DFT results

rhombohedral Ba4N2FBr (space group R-3m), C incorporated on the N sublattice, 1-in-8 replacement
functional: r²SCAN
substitution energy: 3.5 eV

hexagonal ScPtGa (space group P-6m2), Nb incorporated on the Sc sublattice, 1-in-12 replacement
functional: vdW-DF2
remark: doubtful: it includes the strain energy of another functional's geometry
substitution energy: 1.5 eV

hexagonal Sc6MoAs2 (space group P-62m), Mn incorporated on the Sc sublattice (12-fold site), 1-in-18 replacement
functional: r²SCAN
substitution energy: 0.6 eV

tetragonal BaTeSe2 (space group P4mm), K incorporated on the Ba sublattice, 1-in-8 replacement
functional: r²SCAN
substitution energy: 2.3 eV

cubic RhSn2 (space group Fm-3m), Al incorporated on the Sn sublattice, 1-in-16 replacement
functional: OFR2
remark: doubtful: it includes the strain energy of another functional's geometry
substitution energy: -0.2 eV

orthorhombic MgLaNO (space group Pmc21), Au incorporated on the Mg sublattice, 1-in-8 replacement
functional: MACE-MPA-0 (machine-learned potential)
substitution energy: 2.1 eV

Te2Se (space group R3m), Bi substituting for Se, 1 in 16
functional: vdW-DF2
remark: doubtful: it includes the strain energy of another functional's geometry
substitution energy: 0.6 eV

Ca3Pd4Al4 (space group I-42m), Ni substituting for Pd, 1 in 12
functional: GGA-PBEsol
substitution energy: 1.0 eV

wolframite-type indium niobate, Cr incorporated on the In sublattice, 1-in-4 replacement
functional: GGA-PBEsol
substitution energy: -0.3 eV

orthorhombic Pd2B (space group Pnnm), Cd incorporated on the Pd sublattice, 1-in-16 replacement
functional: mBEEF
substitution energy: 1.5 eV

CdHg3Se4 (space group I-42m), I substituting for Se, 1 in 16
functional: SCAN+rVV10
remark: doubtful: it includes the strain energy of another functional's geometry
substitution energy: 0.0 eV

Cs3Bi2Br9 (space group P-3m1), I substituting for Br (next to 1 Bi), 1 in 18
functional: WC
remark: doubtful: it includes the strain energy of another functional's geometry
substitution energy: 0.4 eV

hexagonal YZnSn (space group P63/mmc), Pb incorporated on the Sn sublattice, 1-in-12 replacement
functional: GGA-PBEsol
substitution energy: 0.6 eV

monoclinic AgNCO (space group P21/m), W incorporated on the Ag sublattice, 1-in-8 replacement
functional: r2SCAN+D3(BJ)
remark: doubtful
substitution energy: 4.0 eV

monoclinic ZrSe3 (zirconium triselenide) (space group P21/m), Sn incorporated on the Se sublattice (site 2 of 3), 1-in-24 replacement
functional: rVV10
substitution energy: 0.4 eV

HfZrTi2S8, Sn substituting for Ti in a sheet, 1 in 6
functional: r²SCAN
substitution energy: 3.4 eV